Crystal & System & Functional & Remark & ΔBE(In 3d) relative to the In mean in the defect-free film [eV] \\
\hline
am-InGaZnO4 & In atom (with a share of the trapped electrons; neighbours O at 2.16, 2.21, 2.32 and 2.33 Å; nearest metal Zn at 2.73 Å; 1.9 Å from the defect) at an O vacancy (charge 0; the missing O was bonded to 2 In, 1 Ga and 1 Zn; nearest metals In at 1.9 Å, Zn at 2.0 Å, Ga at 2.0 Å, In at 2.1 Å and Zn at 3.3 Å) & r²SCAN ΔSCF & not checked against measurements; a learned potential made the glass & -0.02 \\